DFT results

formula, case, method, remark, energy of mixing from ZnSnBr6 and ZnSnI6 as such sheets [meV/atom]
ZnSnI4Br2, sheet, rSCAN, doubtful: it includes the strain energy of another functional's geometry, 4.765